Simulation summary

Mg2ZrRh4In [P4/mmm]; r²SCAN (remark: doubtful: the average over energy may be far from the value at the Fermi level itself, and can even change the other way); DOS within ~0.2 eV of E_F: 0.215 states/eV per atom